Calculated properties

Al2Mg3S6 (No. 146) / GGA-PBE / calculated band gap Eg: 2.92 eV
MoNbTe3 (No. 11) / PET-MAD-S 1.6 (machine-learned potential) / atomic volume: 24.6 Å³/atom